Computed values

Within SevenNet-l3i5 (machine-learned potential), the neutral F interstitial in Ge3Si7 [Cm] (supercell size: 30 atoms, chemical potential limit: Si-rich) is found to have a defect formation energy of -1.25 eV.